DFT results

r2SCAN gives Nb15CrMn16 in Fm-3m (no spin) a density of 8.61 g/cc, an E_coh of 4.66 eV/atom and a total density of states (TDOS) at E_F of 0.456 per eV per atom.